Computed values

When CaPtWO6 in P312 is calculated with PBEsol, the elastic Debye temperature is 344.6 K.
When Pb3SrTa2O9 in P6_3/m is calculated with PBEsol, the elastic Debye temperature is 208.9 K.
When K2PbGeBr6 in R3 is calculated with PBEsol, the elastic Debye temperature is 136.7 K.
We ran PBEsol on Al2S2Te in I4_1md and found that its elastic Debye temperature is 279.1 K.